Computed values

vdW-DF-cx gives Ca$_{3}$HfGeO$_{7}$ (space group I4mm) an effective mass of electrons of 0.53 m_0.

TASK predicts that C$_{16}$H$_{12}$S$_{2}$ (space group P2$_{1}$) has a calculated energy band gap of 3.23 eV.